First-principles data

According to B2GP-PLYP-D3(BJ)//ωB97X-D3(BJ), the NCO⁺ + GeCl3 + 2e⁻ fragmentation channel of gas-phase GeCl3(NCO) under electron impact (remark: not checked against measurements) has a thermodynamic threshold (T = 0 K) of 15.75 eV.
At the r²SCAN-D4//ωB97X-D3(BJ) level, the N2⁺ + Rh(CO) + 2e⁻ fragmentation channel of gas-phase Rh(CO)(N2) under electron impact (remark: not checked against measurements) shows a thermodynamic threshold (T = 0 K) of 16.56 eV.
At the CCSD(T)//ωB97X-D3(BJ) level, the gas-phase DEA reaction LaCl3(NH3) + e⁻ → LaCl2(NH3)⁻ + Cl (remark: not checked against measurements) shows a thermodynamic threshold (T = 0 K) of 4.49 eV.
At the PBE0-D3(BJ)//ωB97X-D3(BJ) level, the dissociation of an isolated MoO(OH) molecule into Mo(OH) and O⁻ upon capture of a free electron (remark: not checked against measurements) shows a thermodynamic threshold (T = 0 K) of 5.03 eV.
According to r²SCAN-D4//ωB97X-D3(BJ), the ionizing electron–CF3SH collision in the gas phase that yields the CF3 cation, a neutral SH fragment and 2 free electrons (parent molecule: trifluoromethanethiol) (remark: not checked against measurements) has a thermodynamic threshold (T = 0 K) of 12.21 eV.
According to B2GP-PLYP-D3(BJ)//ωB97X-D3(BJ), the gas-phase ion-pair formation e⁻ + WO2(OH)(OtBu) → WO(OH)(OtBu)⁺ + O⁻ + e⁻ (remark: not checked against measurements) has a thermodynamic threshold (T = 0 K) of 12.93 eV.
According to PBE0-D3(BJ)//ωB97X-D3(BJ), the gas-phase dissociative ionization e⁻ + BH3(PMe3) → BH2(PMe3) + H⁺ + 2 e⁻ (remark: not checked against measurements) has a thermodynamic threshold (T = 0 K) of 17.44 eV.
According to CCSD(T)//ωB97X-D3(BJ), the gas-phase ion-pair formation e⁻ + Ru(O)H2 → RuH2⁺ (rearranged) + O⁻ + e⁻ (remark: not checked against measurements; some of this molecule's thresholds have a large triples correction) has a thermodynamic threshold (T = 0 K) of 11.17 eV.
At the B2GP-PLYP-D3(BJ)//ωB97X-D3(BJ) level, the gas-phase dissociative electron attachment e⁻ + Mo(allyl) → Mo⁻ + allyl (remark: not checked against measurements) shows a thermodynamic threshold (T = 0 K) of 1.44 eV.
At the CCSD(T)//ωB97X-D3(BJ) level, the gas-phase dissociative ionization e⁻ + RhCl2 → RhCl + Cl⁺ + 2 e⁻ (remark: not checked against measurements) shows a thermodynamic threshold (T = 0 K) of 16.08 eV.
At the PBE0-D3(BJ)//ωB97X-D3(BJ) level, the gas-phase dissociative electron attachment e⁻ + Zn(CH2tBu)Cl → ZnCl + CH2tBu⁻ (remark: not checked against measurements) shows a thermodynamic threshold (T = 0 K) of 3.01 eV.
According to ωB97M-V//ωB97X-D3(BJ), the gas-phase dissociative electron attachment e⁻ + PhNHMe → Ph + NHMe⁻ (parent molecule: N-methylaniline) (remark: not checked against measurements) has a thermodynamic threshold (T = 0 K) of 3.91 eV.